Computed values

orthorhombic ScBiOS₂ (space group Ima2); GGA-PBEsol; mass per unit volume 5.998 g/cm³; average nearest-neighbour interatomic distance 2.342 angstrom; lattice parameter a 5.492 angstrom; unit cell dimension b 6.467 angstrom; length of lattice vector c 10.41 angstrom; avg. NN distance at the Sc site (2 neighbors) 2.058 angstrom
rhombohedral BaSbH (space group R3m); r²SCAN; mass per unit volume 4.674 g/cm³; average nearest-neighbour interatomic distance 2.185 angstrom; lattice parameter a 5.283 angstrom; length of lattice vector c 11.47 angstrom; average distance from the Sb site to its first coordination shell 1.751 angstrom
trigonal LiLuSeTe (space group P3m1); r²SCAN; mass per unit volume 5.905 g/cm³; average nearest-neighbour interatomic distance 2.645 angstrom; lattice parameter a 4.205 angstrom; length of lattice vector c 7.135 angstrom; avg. NN distance at the Lu site (6 neighbors) 2.932 angstrom
tetragonal ordered LiMgAs₀.₅P₀.₅ (space group P4̄m2), superlattice with 2/2 periodicity; r²SCAN; mass per unit volume 2.504 g/cm³; average nearest-neighbour interatomic distance 2.621 angstrom; lattice parameter a 4.290 angstrom; length of lattice vector c 12.14 angstrom; average distance from As to its 8 nearest neighbors 2.645 angstrom; average distance from P to its 8 nearest neighbors 2.610 angstrom
wurtzite mercury telluride (space group P6₃mc); GGA-PBEsol; mass per unit volume 7.894 g/cm³; average nearest-neighbour interatomic distance 2.818 angstrom; lattice parameter a 4.597 angstrom; length of lattice vector c 7.543 angstrom; avg. NN distance at the Te site (4 neighbors) 2.820 angstrom [measured: HgTe (F-43m): density 8.17 g/cm³]
hexagonal zirconium nitride (space group P6̄2m); r²SCAN; mass per unit volume 6.625 g/cm³; average nearest-neighbour interatomic distance 2.218 angstrom; lattice parameter a 5.474 angstrom; length of lattice vector c 3.050 angstrom; avg. NN distance at the N site (5 neighbors) 2.248 angstrom [measured: ZrN (Fm-3m): density 7.32 g/cm³ (theoretical density)]
tetragonal ordered ZnSe₀.₅Te₀.₅ (space group I4̄2d); r²SCAN; mass per unit volume 5.490 g/cm³; average nearest-neighbour interatomic distance 2.511 angstrom; lattice parameter a 5.889 angstrom; length of lattice vector c 11.77 angstrom; closest interatomic contact involving zinc 2.471 angstrom
Na2CdSiS3Te (space group Cm); HSE06; mass per unit volume 3.336 g/cm³; average nearest-neighbour interatomic distance 2.393 angstrom; lattice parameter a 8.033 angstrom; unit cell dimension b 7.867 angstrom; length of lattice vector c 7.006 angstrom; lattice angle β of the conventional cell 112.7 °
monoclinic Hf₂TiSe₆ (space group C2/m); r²SCAN+rVV10; mass per unit volume 6.687 g/cm³; average nearest-neighbour interatomic distance 2.609 angstrom; lattice parameter a 13.89 angstrom; unit cell dimension b 3.693 angstrom; length of lattice vector c 8.879 angstrom; lattice angle β of the conventional cell 106.6 °
orthorhombic CrWPt₈Pd₂ (space group Fmmm); r²SCAN; mass per unit volume 18.49 g/cm³; average nearest-neighbour interatomic distance 2.722 angstrom; lattice parameter a 5.505 angstrom; unit cell dimension b 7.870 angstrom; length of lattice vector c 16.66 angstrom; average distance from W to its 12 nearest neighbors 2.747 angstrom
Ti2MoSb (space group P4/mmm); r²SCAN; mass per unit volume 7.540 g/cm³; average nearest-neighbour interatomic distance 2.797 angstrom; lattice parameter a 3.443 angstrom; length of lattice vector c 5.825 angstrom; avg. NN distance at the Mo site (10 neighbors) 2.820 angstrom
tetragonal TaV₄Mo₃ (space group P4/mmm); r²SCAN; mass per unit volume 9.560 g/cm³; average nearest-neighbour interatomic distance 2.656 angstrom; lattice parameter a 4.349 angstrom; length of lattice vector c 6.176 angstrom; avg. NN distance at the Ta site (8 neighbors) 2.688 angstrom
cubic cadmium selenide (space group F4̄3m), biaxial ε_∥ = -2%, (110) plane; HSE06; mass per unit volume 5.597 g/cm³; average nearest-neighbour interatomic distance 2.638 angstrom; minimum first-shell distance around Cd 2.638 angstrom; distance from Cd to its farthest first-shell neighbor 2.649 angstrom; strain perpendicular to the (110) plane 1.988 % [measured: unstrained CdSe (zincblende, F-43m): density 5.74 g/cm³ (300 K)]
monoclinic SnPbHgO₂Cl₂ (space group Cm); r²SCAN; mass per unit volume 6.791 g/cm³; average nearest-neighbour interatomic distance 2.395 angstrom; lattice parameter a 11.90 angstrom; unit cell dimension b 3.863 angstrom; length of lattice vector c 8.154 angstrom; lattice angle β of the conventional cell 124.8 °
CaIn4Zn2 (space group I4/mmm); r²SCAN; mass per unit volume 6.351 g/cm³; average nearest-neighbour interatomic distance 2.835 angstrom; lattice parameter a 8.078 angstrom; length of lattice vector c 5.050 angstrom; avg. NN distance at the In site (11 neighbors) 3.171 angstrom
cubic PdAlSn (space group F4̄3m); r²SCAN; mass per unit volume 7.147 g/cm³; average nearest-neighbour interatomic distance 2.669 angstrom; average distance from Al to its 4 nearest neighbors 2.669 angstrom; average distance from Sn to its 4 nearest neighbors 2.669 angstrom
orthorhombic ordered BaMg₀.₅Cd₀.₅ZnAu₂ (space group C222); GGA-PBEsol; mass per unit volume 9.477 g/cm³; average nearest-neighbour interatomic distance 2.834 angstrom; lattice parameter a 6.191 angstrom; unit cell dimension b 12.22 angstrom; length of lattice vector c 6.160 angstrom; average distance from Mg to its 4 nearest neighbors 2.677 angstrom
tetragonal Ca₄CuZn (space group P4/mmm); r²SCAN; mass per unit volume 2.728 g/cm³; average nearest-neighbour interatomic distance 3.116 angstrom; lattice parameter a 3.638 angstrom; length of lattice vector c 13.30 angstrom; avg. NN distance at the Cu site (8 neighbors) 3.088 angstrom
orthorhombic ordered Ti₀.₅Zr₀.₅O₂ (space group Pmc2₁); r²SCAN; mass per unit volume 3.021 g/cm³; average nearest-neighbour interatomic distance 1.901 angstrom; lattice parameter a 3.871 angstrom; unit cell dimension b 9.396 angstrom; length of lattice vector c 6.140 angstrom; avg. NN distance at the Zr site (5 neighbors) 2.031 angstrom [measured: Ti0.5Zr0.5O2 (orthorhombic, Pbcn): density 5.15 g/cm³ (theoretical density from unit cell)]
monoclinic Pd₃Ag₂AuO₆ (space group P2/m); r²SCAN; mass per unit volume 8.360 g/cm³; average nearest-neighbour interatomic distance 2.045 angstrom; lattice parameter a 4.485 angstrom; unit cell dimension b 5.390 angstrom; length of lattice vector c 6.953 angstrom; lattice angle β of the conventional cell 101.9 °
ScZr3 (space group Pmm2); r²SCAN; mass per unit volume 5.598 g/cm³; average nearest-neighbour interatomic distance 3.171 angstrom; lattice parameter a 3.260 angstrom; unit cell dimension b 5.117 angstrom; length of lattice vector c 5.666 angstrom; avg. NN distance at the Sc site (12 neighbors) 3.223 angstrom
monoclinic ordered Sc₃SiTe₀.₅Se₁.₅ (space group C2); r²SCAN; mass per unit volume 4.474 g/cm³; average nearest-neighbour interatomic distance 2.702 angstrom; lattice parameter a 6.765 angstrom; unit cell dimension b 11.87 angstrom; length of lattice vector c 6.761 angstrom; lattice angle β of the conventional cell 109.3 °
orthorhombic Na₂Ag₂TiS₄ (space group C222); r²SCAN; mass per unit volume 3.377 g/cm³; average nearest-neighbour interatomic distance 2.507 angstrom; lattice parameter a 5.814 angstrom; unit cell dimension b 12.59 angstrom; length of lattice vector c 5.880 angstrom; avg. NN distance at the Na site (18 neighbors) 3.679 angstrom
tetragonal Cs₄TlICl₄ (space group I4/m); r²SCAN; mass per unit volume 3.824 g/cm³; average nearest-neighbour interatomic distance 3.412 angstrom; lattice parameter a 11.18 angstrom; length of lattice vector c 6.977 angstrom; average distance from Cl to the nearest atom 3.402 angstrom; average distance from I to the nearest atom 3.488 angstrom
half-Heusler LiInGe; r²SCAN; mass per unit volume 5.119 g/cm³; average nearest-neighbour interatomic distance 2.736 angstrom; lattice parameter a 6.318 angstrom; avg. NN distance at the In site (4 neighbors) 2.736 angstrom [measured: a = 6.304 Å (MgAgAs type)]
rhombohedral Cu₂ZrCl₆ (space group R3̄); HSE06+D3; mass per unit volume 3.257 g/cm³; average nearest-neighbour interatomic distance 2.280 angstrom; lattice parameter a 6.424 angstrom; length of lattice vector c 18.44 angstrom; avg. NN distance at the Zr site (6 neighbors) 2.476 angstrom
cubic Mg₂ScNbO₆ (space group Fm3̄m); HSE06; mass per unit volume 3.791 g/cm³; average nearest-neighbour interatomic distance 2.118 angstrom; lattice parameter a 7.910 angstrom; avg. NN distance at the Mg site (12 neighbors) 2.797 angstrom
rhombohedral BaAu (space group R3̄m); r²SCAN; mass per unit volume 6.681 g/cm³; average nearest-neighbour interatomic distance 3.116 angstrom; lattice parameter a 4.877 angstrom; length of lattice vector c 24.21 angstrom; avg. NN distance at the Au site (3 neighbors) 2.816 angstrom
triclinic Ta₃Cr₂MoCo₃Pt₃ (space group P1̄); GGA-PBEsol; mass per unit volume 15.23 g/cm³; average nearest-neighbour interatomic distance 2.635 angstrom; lattice parameter a 5.319 angstrom; unit cell dimension b 5.360 angstrom; length of lattice vector c 6.573 angstrom; average distance from Mo to its 12 nearest neighbors 2.700 angstrom
rhombohedral BeHg₄S₄Se (space group R3m); r²SCAN; mass per unit volume 6.979 g/cm³; average nearest-neighbour interatomic distance 2.414 angstrom; lattice parameter a 4.040 angstrom; length of lattice vector c 51.44 angstrom; avg. NN distance at the Hg site (4 neighbors) 2.566 angstrom
cubic Mg₆Ga₂N (space group Fm3̄m); r²SCAN; mass per unit volume 3.151 g/cm³; average nearest-neighbour interatomic distance 2.317 angstrom; lattice parameter a 8.577 angstrom; average distance from Ga to its 12 nearest neighbors 3.032 angstrom
rhombohedral NaRuF₆ (space group R3̄), biaxial ε_∥ = +1%, (0001) plane; r²SCAN; mass per unit volume 3.353 g/cm³; average nearest-neighbour interatomic distance 1.919 angstrom; minimum first-shell distance around Ru 1.867 angstrom; distance from Ru to its farthest first-shell neighbor 1.867 angstrom